{"compound": "(110) face of germanium capped with chlorine atoms", "system": "neutral Si atom on Ge's site, 1.36 nm² supercell", "method": "r2SCAN+rVV10", "remark": "this method missed its lab check; includes the strain of a crowded layer", "ΔE_seg(L6→L1, the top layer), negative for favourable segregation [eV]": -0.44, "segregation energy from the sixth atomic layer to the second atomic layer, negative if favourable [eV]": -0.09, "segregation energy from the sixth atomic layer to the third atomic layer, negative if favourable [eV]": -0.01, "energy of the atom in the fourth layer relative to the sixth layer [eV]": 0.00}
{"compound": "bare AlN(10-10) surface", "system": "neutral Ga atom on Al's site, 1.23 nm² supercell", "method": "RPBE//r2SCAN+rVV10", "remark": "r2SCAN+rVV10 missed its lab check", "ΔE_seg(L6→L1, the top layer), negative for favourable segregation [eV]": -0.41, "segregation energy from the sixth atomic layer to the second atomic layer, negative if favourable [eV]": 0.05, "segregation energy from the sixth atomic layer to the third atomic layer, negative if favourable [eV]": -0.03, "energy of the atom in the fourth layer relative to the sixth layer [eV]": -0.01}
{"compound": "bare GaN(10-10) with an in-plane strain of −3.0%", "system": "neutral Mg atom on Ga's site, 1.24 nm² supercell", "method": "rev-vdW-DF2//r2SCAN+rVV10", "remark": "r2SCAN+rVV10 missed its lab check", "ΔE_seg(L6→L1, the top layer), negative for favourable segregation [eV]": -0.84, "segregation energy from the sixth atomic layer to the second atomic layer, negative if favourable [eV]": 0.06, "segregation energy from the sixth atomic layer to the third atomic layer, negative if favourable [eV]": -0.29, "energy of the atom in the fourth layer relative to the sixth layer [eV]": -0.03}
{"compound": "bare AlN(10-10) surface", "system": "neutral Ge atom on Al's site, 1.23 nm² supercell", "method": "RPBE//r2SCAN+rVV10", "remark": "r2SCAN+rVV10 missed its lab check", "ΔE_seg(L6→L1, the top layer), negative for favourable segregation [eV]": -1.88, "segregation energy from the sixth atomic layer to the second atomic layer, negative if favourable [eV]": -0.98, "segregation energy from the sixth atomic layer to the third atomic layer, negative if favourable [eV]": -0.38, "energy of the atom in the fourth layer relative to the sixth layer [eV]": -0.38}
{"compound": "H-covered Si(110)", "system": "neutral Al atom on Si's site, 1.25 nm² cell", "method": "rev-vdW-DF2//r2SCAN+rVV10", "remark": "r2SCAN+rVV10 missed its lab check", "segregation energy from the sixth atomic layer to the top atomic layer (negative if favourable) [eV]": 0.19, "segregation energy from the sixth atomic layer to the second atomic layer (negative if favourable) [eV]": 0.04, "segregation energy from the sixth atomic layer to the third atomic layer (negative if favourable) [eV]": 0.02, "segregation energy from the sixth atomic layer to the fourth atomic layer (negative if favourable) [eV]": -0.01, "segregation energy from the sixth atomic layer to the top atomic layer, with that site's H gone to the gas as ½ H2 (negative if favourable) [eV]": -0.05}
{"compound": "bare GaN(10-10) surface", "system": "neutral Sc atom on Ga's site, 1.32 nm² supercell", "method": "rev-vdW-DF2//r2SCAN+rVV10", "remark": "r2SCAN+rVV10 missed its lab check", "ΔE_seg(L6→L1, the top layer), negative for favourable segregation [eV]": -0.54, "segregation energy from the sixth atomic layer to the second atomic layer, negative if favourable [eV]": -0.16, "segregation energy from the sixth atomic layer to the third atomic layer, negative if favourable [eV]": -0.08, "energy of the atom in the fourth layer relative to the sixth layer [eV]": 0.01}
{"compound": "H-covered Ge(110)", "system": "neutral Sb atom on Ge's site, 1.36 nm² cell", "method": "r2SCAN+rVV10", "remark": "this method missed its lab check", "ΔE_seg(L6→L1, the top layer), negative for favourable segregation [eV]": -0.12, "segregation energy from the sixth atomic layer to the second atomic layer, negative if favourable [eV]": 0.08, "segregation energy from the sixth atomic layer to the third atomic layer, negative if favourable [eV]": 0.02, "energy of the atom in the fourth layer relative to the sixth layer [eV]": 0.00, "segregation energy from the sixth atomic layer to the top atomic layer, with that site's H gone to the gas as ½ H2 (negative if favourable) [eV]": -1.47}
{"compound": "bare GaN(10-10) surface", "system": "neutral Zn atom on Ga's site, 1.32 nm² supercell", "method": "HSE06-D3(BJ)//r2SCAN+rVV10", "remark": "r2SCAN+rVV10 missed its lab check; a carrier lies partly on the slab's underside", "ΔE_seg(L6→L1, the top layer), negative for favourable segregation [eV]": -1.56, "segregation energy from the sixth atomic layer to the second atomic layer, negative if favourable [eV]": -0.18, "segregation energy from the sixth atomic layer to the third atomic layer, negative if favourable [eV]": -0.47, "energy of the atom in the fourth layer relative to the sixth layer [eV]": -0.25}
{"compound": "(110) face of silicon capped with hydrogen atoms", "system": "neutral Bi atom on Si's site, 1.25 nm² supercell", "method": "RPBE//r2SCAN+rVV10", "remark": "r2SCAN+rVV10 missed its lab check", "ΔE_seg(L6→L1, the top layer), negative for favourable segregation [eV]": -0.05, "segregation energy from the sixth atomic layer to the second atomic layer, negative if favourable [eV]": -0.01, "segregation energy from the sixth atomic layer to the third atomic layer, negative if favourable [eV]": 0.00, "energy of the atom in the fourth layer relative to the sixth layer [eV]": -0.02, "segregation energy from the sixth atomic layer to the top atomic layer, with that site's H gone to the gas as ½ H2 (negative if favourable) [eV]": -1.65}
{"compound": "bare GaN(10-10) surface", "system": "neutral Y atom on Ga's site, 1.32 nm² supercell", "method": "r2SCAN+rVV10", "remark": "this method missed its lab check", "ΔE_seg(L6→L1, the top layer), negative for favourable segregation [eV]": -1.61, "segregation energy from the sixth atomic layer to the second atomic layer, negative if favourable [eV]": -0.28, "segregation energy from the sixth atomic layer to the third atomic layer, negative if favourable [eV]": -0.33, "energy of the atom in the fourth layer relative to the sixth layer [eV]": -0.04}